| crystal | space group | system | functional | softest optical mode frequency at Γ, 13.8% tensile strain, imaginary values negative [THz] |
|---|---|---|---|---|
| NiAl3 | #62 | cementite-type structure, axes c < a < b, in tension along [001], other stresses relaxed | r²SCAN | 1.89 |